Calculated properties

[r2SCAN+rVV10] hydroxylated (0001) surface of α-Al₂O₃ with a bridging OH density of 15.3 nm⁻², surface O atom (bonded to 2 Al, and to Al of the adsorbate; accepting an H bond from O; level with the adsorbate-free surface's top heavy atom) beside the adsorbed product of the step O-H* + AlMe3 → O-AlMe2* + CH4, adsorbate coverage of 0.73 per nm² (remark: the product may have lower forms): shortest bond length O-Al = 1.79 Å, longest bond length O-Al = 1.89 Å, bond length O-Al (to the adsorbate) = 1.79 Å, hydrogen-bond length from H to its acceptor (accepted from O) = 2.16 Å